Simulation summary

otherwise H-passivated (110) surface of Si, band of the antisymmetric N-H stretch of NH2 bonded to Si (one mode per cell) at the reacting site after the step NH3(g) → NH2* + H* (at two bonded surface atoms (bare Si and bare Si)), 1.3 nm² per periodic cell
functional: GGA-PBEsol
remark: not checked against measurements; the product may have lower forms; rough, from few k-points
per-cell infrared absorption intensity summed over x and y in the surface plane: 78 km/mol

hydroxylated α-Al₂O₃(0001) surface with 15.3 bridging OH groups per nm², band of the rock of SiH3 bonded to O (the lower in wavenumber of 2 such; one mode per cell) at the reacting site after the step O-H* + SiH3(NSi2H6) → O-SiH3* + disilazane, 1.4 nm² per periodic cell
functional: rev-vdW-DF2
remark: not checked against measurements; the product may have lower forms
absolute IR intensity A per cell (E-field perpendicular to the surface): 0.0 km/mol